PET-MAD-S 1.6+D3(BJ) (machine-learned potential) predicts that CaNbVO₆ (Cm) (remark: doubtful: the cell and its end members may not have kept one structure) has an energy of mixing from CaV2O6 and CaNb2O6 in the C2/m structure of 10.50 meV/atom.